DFT results

Si27C18O45H54 supercell representing low-k OSG (SiCOH) with 2 terminal methyls per 3 Si, reaction Si-O + H2S → Si-SH + H-O of one molecule with one Si-O bond, for one representative 1.63 Å Si–O bond, attacked Si coordinated by 3 O and 1 C, leaving O by 2 Si, Si–O–Si angle 148° by r²SCAN+rVV10 (remark: not checked against measurements; the glass is a bond-switching model) → initial-state energy (molecule next to the bond) referenced to the free gas and the bare glass -0.03 eV
wurtzite-structure AlN containing 16.7 at.% magnesium and 16.7 at.% titanium relative to total cations, (0001) film, ε_xx = ε_yy = +2%, single SQS cell (Al32Mg8Ti8N48), single ferroelectric domain by r²SCAN (remark: not checked against measurements) → e33 piezoelectric coefficient 2.51 C/m², e31 piezoelectric coefficient -0.47 C/m², e15 piezoelectric coefficient -0.09 C/m², thin-film piezoelectric stress constant e31,f (clamped) -1.94 C/m²
elementary step HCOOH* → HCO* + OH* on Rh(111) at an Cl precoverage of 6.0 nm⁻², supercell area of 1.01 nm² by r²SCAN+rVV10//rev-vdW-DF2 (remark: not checked against measurements; the slab's lower magnetic state isn't used) → reaction energy with each species adsorbed separately 0.52 eV
polar orthorhombic (Pca21) Hf0.5Zr0.5O2, (001) film at +2% biaxial strain, one quasi-random Hf16Zr16O64 cell, single domain, axis 1 the long one and 3 along the polarization as counted from fluorite by LDA (remark: not checked against measurements) → elastic modulus C11 325 GPa, elastic modulus C22 384 GPa, elastic modulus C33 352 GPa, elastic modulus C23 117 GPa, elastic modulus C13 98 GPa, elastic modulus C12 111 GPa
gas-phase protolysis Si(CH3)3(N(CH3)2) + N2H4 → Si(CH3)3(NHNH2) + HN(CH3)2 by r²SCAN-D4//ωB97X-D3(BJ) → reaction enthalpy ΔH_r (298 K) -3.6 kJ/mol
amorphous Si36F8O68 representing fluorosilicate glass (SiOF) with 7 at.% F, reaction Si-F + HF → Si-F + HF of one molecule with one Si-F bond, at the bond with the lowest TS energy found by r²SCAN+rVV10 (remark: barely checked against measurements; the glass is a bond-switching model; probably about 0.2 eV too low, to judge by coupled cluster on molecules) → reaction barrier measured from the molecule's most stable state beside the bond 1.43 eV
Si(100)-(2×1) with H-Si-Si-H surface dimers (one H per dimer atom), inhibitor layer of acetylacetone (enol) (bound by Hacac + H* → C5H7O2* + H2), surface cell area 1.18 nm² by rev-vdW-DF2//r²SCAN+rVV10 (remark: r2SCAN+rVV10 missed its lab check on layers' densities and losses; this layer may not form) → reaction energy per added molecule from 0 to 0.8 per nm² -0.41 eV, reaction energy per added molecule from 0.8 to 1.7 per nm² -0.39 eV, reaction energy per added molecule from 1.7 to 2.5 per nm² -0.25 eV, reaction energy per added molecule from 2.5 to 3.4 per nm² -0.19 eV, reaction energy per added molecule from 3.4 to 4.2 per nm² 0.77 eV
NbN [P-6m2], Ru migration by the vacancy mechanism, on N's site, paired with a vacancy of N by r²SCAN → Bader charge on Ru at the saddle point -1.23 e, magnetic moment of Ru at the transition state 0.04 Bohr magnetons, transition-state relaxation volume 17.0 Å³, shortest Ru-Nb interatomic distance at the saddle point 2.28 Å, shortest Ru-N interatomic distance at the saddle point 2.30 Å